Simulation summary

PET-MAD-S 1.6 (machine-learned potential) run on Ba4AsS3 (space group Pm-3m) (remark: without LO-TO splitting) finished: highest optical phonon frequency at Γ = 175 cm⁻¹
PET-OMAD-S (machine-learned potential) run on ordered Hg0.5Zn0.5S (space group R3m) (remark: without LO-TO splitting) finished: highest optical phonon frequency at Γ = 323 cm⁻¹
MACE-MPA-0 (machine-learned potential) run on Pt4PdNi (space group Cmmm) (remark: without LO-TO splitting) finished: highest optical phonon frequency at Γ = 199 cm⁻¹
PET-OMAD-S (machine-learned potential) run on Cs4CdIn2Cl12 (space group R-3m) (remark: without LO-TO splitting) finished: highest optical phonon frequency at Γ = 302 cm⁻¹
PET-OMat-S (machine-learned potential) run on Hf2CoIr2NiAl2 (space group P-4m2) (remark: without LO-TO splitting) finished: highest optical phonon frequency at Γ = 301 cm⁻¹
DFT-PBEsol run on ordered K0.5Na0.5AlGe (space group P4mm), 6 GPa (remark: without LO-TO splitting) finished: highest optical phonon frequency at Γ = 355 cm⁻¹
CHGNet 0.3.0+D3(BJ) (machine-learned potential) run on CH7F5N6O2S (space group P-1) (remark: doubtful: it relaxed to a cell whose proportions differ from the given one's by over 8%; without LO-TO splitting) finished: highest optical phonon frequency at Γ = 3551 cm⁻¹
PET-OMat-S (machine-learned potential) run on MgPb3Se2Te2 (space group R3m) (remark: without LO-TO splitting) finished: highest optical phonon frequency at Γ = 210 cm⁻¹
PET-OMat-S (machine-learned potential) run on Hf4AgIn3 (space group I4/mmm) (remark: without LO-TO splitting) finished: highest optical phonon frequency at Γ = 164 cm⁻¹
MACE-MPA-0 (machine-learned potential) run on TiTa2MoO6 (space group R3) (remark: doubtful: it relaxed to a cell whose proportions differ from the given one's by over 8%; without LO-TO splitting) finished: highest optical phonon frequency at Γ = 604 cm⁻¹
PET-OMat-S (machine-learned potential) run on AuCo5Sn6 (space group P-3m1) (remark: without LO-TO splitting) finished: highest optical phonon frequency at Γ = 208 cm⁻¹
vdW-DF-C09 run on Ca2Sr2SiGe (space group P-4m2) (remark: without LO-TO splitting) finished: highest optical phonon frequency at Γ = 221 cm⁻¹
PET-OMat-S (machine-learned potential) run on Hf2CrSi2 (space group C2/m) (remark: without LO-TO splitting) finished: highest optical phonon frequency at Γ = 443 cm⁻¹
DFT (LDA) run on RbZn4As3 (space group P4/mmm) (remark: without LO-TO splitting) finished: highest optical phonon frequency at Γ = 233 cm⁻¹
vdW-DF2 run on PtZr3S6Se2 (space group R-3m) (remark: without LO-TO splitting) finished: highest optical phonon frequency at Γ = 288 cm⁻¹
DFT-PBEsol run on InGaAlSb3 (space group Cm), [001] axis strained uniaxially by -3% (remark: without LO-TO splitting) finished: highest optical phonon frequency at Γ = 305 cm⁻¹
DFT-PBEsol run on Cu3IrAl8 (space group Pm-3m) (remark: without LO-TO splitting) finished: highest optical phonon frequency at Γ = 345 cm⁻¹
hybrid DFT (HSE06) run on HfCoIn5 (space group P4/mmm) (remark: without LO-TO splitting) finished: highest optical phonon frequency at Γ = 206 cm⁻¹
DFT-PBEsol run on Ni4GaSn2Sb (space group I4/mmm) (remark: without LO-TO splitting) finished: highest optical phonon frequency at Γ = 228 cm⁻¹
N12 run on LiNbPtZn (space group F-43m) (remark: without LO-TO splitting) finished: highest optical phonon frequency at Γ = 416 cm⁻¹
MACE-MPA-0 (machine-learned potential) run on ordered AgTe0.5S0.5 (space group Cmc2_1) (remark: without LO-TO splitting) finished: highest optical phonon frequency at Γ = 249 cm⁻¹
PET-OMat-S (machine-learned potential) run on CdTiN2 (space group I4_1/amd) (remark: without LO-TO splitting) finished: highest optical phonon frequency at Γ = 547 cm⁻¹
MACE-MPA-0 (machine-learned potential) run on Ru2Co3Si10 (space group R-3m) (remark: without LO-TO splitting) finished: highest optical phonon frequency at Γ = 349 cm⁻¹
rVV10 run on Zr2NbSnS8 (space group P2/m) (remark: without LO-TO splitting) finished: highest optical phonon frequency at Γ = 327 cm⁻¹
EAM (force field) run on Pd3Al5 (space group Pmmm) (remark: doubtful: it relaxed to a cell whose proportions differ from the given one's by over 8%; without LO-TO splitting) finished: highest optical phonon frequency at Γ = 289 cm⁻¹
GFN1-xTB (tight binding) run on ordered Sn0.25Ge0.125Si0.625 (space group Cmm2) (remark: without LO-TO splitting) finished: highest optical phonon frequency at Γ = 467 cm⁻¹
MACE-MPA-0 (machine-learned potential) run on Zr4HfCrN6 (space group C2/m) (remark: without LO-TO splitting) finished: highest optical phonon frequency at Γ = 674 cm⁻¹
MACE-MPA-0 (machine-learned potential) run on Ag2ScAlSTe3 (space group P1) (remark: without LO-TO splitting) finished: highest optical phonon frequency at Γ = 357 cm⁻¹
MEAM (force field) run on Mn2FeCo4Ni5 (space group Pmm2) (remark: without LO-TO splitting) finished: highest optical phonon frequency at Γ = 298 cm⁻¹
SevenNet-0 (machine-learned potential) run on ZrC12 (space group Fm-3m) (remark: without LO-TO splitting) finished: highest optical phonon frequency at Γ = 1422 cm⁻¹
PET-OMat-S (machine-learned potential) run on NbWAgCu (space group Pmm2) (remark: without LO-TO splitting) finished: highest optical phonon frequency at Γ = 237 cm⁻¹
EAM (force field) run on MoPt5Cu4 (space group P4/mmm) (remark: without LO-TO splitting) finished: highest optical phonon frequency at Γ = 234 cm⁻¹